DFT (r2SCAN) run on Ti₂Ga contact on BeTe(110) finished: specific interface energy γ_i = 0.64 J/m²
DFT (r2SCAN) run on WNi₄ contact on 3C-SiC(100) finished: specific interface energy γ_i = 1.28 J/m²
DFT (r2SCAN) run on Mo contact on ZnS(110) finished: specific interface energy γ_i = 1.21 J/m²
DFT (r2SCAN) run on RuO2 on ZnO(0001) finished: specific interface energy γ_i = 1.68 J/m²